LaAg₂Al₂ in P4/nmm, #129 was studied in PET-MAD-S 1.6 (machine-learned potential), where its modulus of rigidity (Hill average) equals 30.66 GPa, its E_Hill equals 81.13 GPa, its elastic modulus C11 equals 119.6 GPa, its elastic modulus C12 equals 41.35 GPa, its elastic modulus C13 equals 66.85 GPa and its elastic modulus C33 equals 98.33 GPa.

MgGa2Se2Te2 in C2 was studied in PET-OMat-S+D3(BJ) (machine-learned potential), where its modulus of rigidity (Hill average) equals 18.31 GPa, its E_Hill equals 46.81 GPa, its Poisson's ratio (Hill) equals 0.279, its polycrystalline P-wave velocity equals 3.498 km/s, its transverse acoustic velocity vT in polycrystalline form equals 1.938 km/s and its Debye characteristic temperature from elastic data equals 211.5 K.

Ba₅Zn₄Ga in P4/mmm, #123 was studied in MACE-MPA-0 (machine-learned potential), where its modulus of rigidity (Hill average) equals 17.67 GPa, its E_Hill equals 43.42 GPa, its elastic modulus C11 equals 47.97 GPa, its elastic modulus C12 equals 15.64 GPa, its elastic modulus C13 equals 16.33 GPa and its elastic modulus C33 equals 47.19 GPa.

CoRuP₂ in P2₁/m, #11 was studied in MACE-MPA-0 (machine-learned potential), where its modulus of rigidity (Hill average) equals 72.15 GPa, its E_Hill equals 190.2 GPa, its Poisson's ratio (Hill) equals 0.318, its polycrystalline P-wave velocity equals 6.098 km/s, its transverse acoustic velocity vT in polycrystalline form equals 3.149 km/s and its Debye characteristic temperature from elastic data equals 450.3 K.

Within r²SCAN, Na2MgZrSe4 in P2/m is found to have a modulus of rigidity (Hill average) of 28.91 GPa, an E_Hill of 71.67 GPa, a Poisson's ratio (Hill) of 0.240, a polycrystalline P-wave velocity of 4.432 km/s, a transverse acoustic velocity vT in polycrystalline form of 2.594 km/s and a Debye characteristic temperature from elastic data of 300.8 K.

Within MACE-MPA-0 (machine-learned potential), HfNb₂TiO₈ in Cmm2, #35 is found to have a modulus of rigidity (Hill average) of 73.76 GPa, an E_Hill of 196.6 GPa, a Poisson's ratio (Hill) of 0.333, a polycrystalline P-wave velocity of 6.887 km/s, a transverse acoustic velocity vT in polycrystalline form of 3.449 km/s and a Debye characteristic temperature from elastic data of 502.4 K.

Within PET-OMat-S (machine-learned potential), Pd₃Ag₂Sn in P2/m, #10 is found to have a modulus of rigidity (Hill average) of 35.42 GPa, an E_Hill of 96.84 GPa, a Poisson's ratio (Hill) of 0.367, a polycrystalline P-wave velocity of 3.975 km/s, a transverse acoustic velocity vT in polycrystalline form of 1.823 km/s and a Debye characteristic temperature from elastic data of 238.0 K.

Within MACE-MPA-0 (machine-learned potential), TaRh₅Ga₄ in P4/mmm, #123 is found to have a modulus of rigidity (Hill average) of 65.91 GPa, an E_Hill of 177.7 GPa, an elastic modulus C11 of 283.7 GPa, an elastic modulus C12 of 139.4 GPa, an elastic modulus C13 of 167.8 GPa and an elastic modulus C33 of 241.5 GPa.

PbGa₂O₄ in Fd3̄m, #227 was studied in MACE-MPA-0+D3(BJ) (machine-learned potential), where its modulus of rigidity (Hill average) equals 8.40 GPa, its E_Hill equals 24.61 GPa, its elastic modulus C11 equals 134.7 GPa, its elastic modulus C12 equals 107.9 GPa, its elastic modulus C44 equals 6.09 GPa and its frequency of the highest optical mode at Γ in the computed cell equals 630.0 1/cm.

Zr₂Co₂Au in P4/mbm, #127 was studied in EAM (force field) (remark: doubtful: it relaxed to a cell whose proportions differ from the given one's by over 8%), where its modulus of rigidity (Hill average) equals 33.59 GPa, its E_Hill equals 93.77 GPa, its elastic modulus C11 equals 180.8 GPa, its elastic modulus C12 equals 119.3 GPa, its elastic modulus C13 equals 147.4 GPa and its elastic modulus C33 equals 167.0 GPa.

LaZn₂As₂ in P3̄m1, #164 was studied in SevenNet-0 (machine-learned potential), where its modulus of rigidity (Hill average) equals 22.69 GPa, its E_Hill equals 61.18 GPa, its elastic modulus C11 equals 91.52 GPa, its elastic modulus C12 equals 45.41 GPa, its elastic modulus C13 equals 58.57 GPa and its elastic modulus C33 equals 101.8 GPa.

LiSnAs in R3̄m, #166 was studied in SevenNet-0 (machine-learned potential), where its modulus of rigidity (Hill average) equals 14.22 GPa, its E_Hill equals 37.26 GPa, its elastic modulus C11 equals 60.11 GPa, its elastic modulus C12 equals 29.47 GPa, its elastic modulus C13 equals 19.34 GPa and its elastic modulus C33 equals 44.76 GPa.

Within PET-OMat-S (machine-learned potential), Fe₂RhAu in I4/mmm, #139 is found to have a modulus of rigidity (Hill average) of 76.98 GPa, an E_Hill of 196.9 GPa, an elastic modulus C11 of 207.2 GPa, an elastic modulus C12 of 121.2 GPa, an elastic modulus C13 of 108.4 GPa and an elastic modulus C33 of 248.8 GPa.

Within MACE-MPA-0 (machine-learned potential), Mn3CrFe3Co4Si5 in R3m is found to have a modulus of rigidity (Hill average) of 105.8 GPa, an E_Hill of 267.7 GPa, an elastic modulus C11 of 361.8 GPa, an elastic modulus C12 of 116.4 GPa, an elastic modulus C13 of 90.36 GPa and an elastic modulus C33 of 389.2 GPa.

Within Stillinger-Weber (force field), Zn₈S₆TeSe in Pm, #6 is found to have a modulus of rigidity (Hill average) of 31.83 GPa, an E_Hill of 85.41 GPa, a frequency of the highest optical mode at Γ in the computed cell of 457.6 1/cm, a mixing enthalpy with respect to R3m Zn₄S₃Te and R3m Zn₄S₃Se of 2.005 meV/atom, a Poisson's ratio (Hill) of 0.342 and a polycrystalline P-wave velocity of 5.435 km/s.

Ag₈Al in I4/mmm, #139 was studied in EAM (force field), where its modulus of rigidity (Hill average) equals 29.81 GPa, its E_Hill equals 81.35 GPa, its elastic modulus C11 equals 151.5 GPa, its elastic modulus C12 equals 60.06 GPa, its elastic modulus C13 equals 88.71 GPa and its elastic modulus C33 equals 121.4 GPa.

Within PET-MAD-S 1.6 (machine-learned potential), Cd4ZnTe5 in Cm is found to have a modulus of rigidity (Hill average) of 14.31 GPa, an E_Hill of 38.28 GPa, a Poisson's ratio (Hill) of 0.338, a polycrystalline P-wave velocity of 3.209 km/s, a transverse acoustic velocity vT in polycrystalline form of 1.588 km/s and a Debye characteristic temperature from elastic data of 164.2 K.

InAlGa₂P₃Sb in Pm, #6 was studied in PET-OMAD-S (machine-learned potential), where its modulus of rigidity (Hill average) equals 32.50 GPa, its E_Hill equals 83.72 GPa, its frequency of the highest optical mode at Γ in the computed cell equals 420.9 1/cm, its mixing enthalpy with respect to R3m InAl₃P₃Sb and R3m InGa₃P₃Sb equals 6.076 meV/atom, its Poisson's ratio (Hill) equals 0.288 and its Vickers hardness (empirical model) equals 4.907 GPa.

chalcopyrite zinc germanium arsenide was studied in PBEsol, where its modulus of rigidity (Hill average) equals 39.94 GPa, its E_Hill equals 100.3 GPa, its elastic modulus C11 equals 104.7 GPa, its elastic modulus C12 equals 50.13 GPa, its elastic modulus C13 equals 50.32 GPa and its elastic modulus C33 equals 104.4 GPa.

ordered W₁.₅Mo₁.₅Al in Pmm2, #25 was studied in PET-OMAD-S (machine-learned potential), where its modulus of rigidity (Hill average) equals 132.7 GPa, its E_Hill equals 335.8 GPa, its Poisson's ratio (Hill) equals 0.266, its polycrystalline P-wave velocity equals 5.806 km/s, its transverse acoustic velocity vT in polycrystalline form equals 3.281 km/s and its Debye characteristic temperature from elastic data equals 440.1 K.

Within HSE06, MgZn₂NiO₄ in Cmmm, #65 is found to have a modulus of rigidity (Hill average) of 96.99 GPa, an E_Hill of 248.4 GPa, a largest local magnetic moment (spin contribution) of 1.744 μB, a mixing enthalpy with respect to Cmmm Mg₃NiO₄ and Cmmm Zn₃NiO₄ of 0.683 meV/atom, a Poisson's ratio (Hill) of 0.280 and a polycrystalline P-wave velocity of 7.230 km/s.

Within MACE-MPA-0 (machine-learned potential), Na₂Li₂NpO₅ in Cm, #8 is found to have a modulus of rigidity (Hill average) of 33.58 GPa, an E_Hill of 84.91 GPa, a frequency of the highest optical mode at Γ in the computed cell of 654.3 1/cm, a mixing enthalpy with respect to I4/m Na₄NpO₅ and I4/m Li₄NpO₅ of 23.08 meV/atom, a Poisson's ratio (Hill) of 0.264 and a polycrystalline P-wave velocity of 4.522 km/s.

Co₃Ag₂Cu₂ in I4mm, #107 was studied in MACE-MPA-0 (machine-learned potential), where its modulus of rigidity (Hill average) equals 49.12 GPa, its E_Hill equals 130.1 GPa, its elastic modulus C11 equals 209.3 GPa, its elastic modulus C12 equals 62.25 GPa, its elastic modulus C13 equals 107.3 GPa and its elastic modulus C33 equals 140.2 GPa.

Within MACE-MPA-0 (machine-learned potential), NbNiSn in F-43m is found to have a modulus of rigidity (Hill average) of 78.09 GPa, an E_Hill of 202.8 GPa, an elastic modulus C11 of 270.0 GPa, an elastic modulus C12 of 116.5 GPa, an elastic modulus C44 of 78.99 GPa and a Poisson's ratio (Hill) of 0.298.